Computed values

ωB97M-V//ωB97X-D3(BJ) run on gaseous GaF3(C2H4), name: (ethylene)trifluorogallium finished: C 2p character of the vertically ionized orbital = 68 %, F 2p character of the vertically ionized orbital = 27 %, root-mean-square radius of the orbital emptied on vertical ionisation = 1.8 angstrom
r²SCAN run on diamond-cubic germanium, substitutional As dopant next to a substitutional N dopant, at the measured lattice, charge 0, atom: Ge with 1 N at 1.94 Å and 3 Ge at 2.45 to 2.53 Å, 1.9 Å from the defect finished: ground-state Bader charge of Ge = 0.51 e, defect-induced change in the Bader charge on germanium = 0.51 e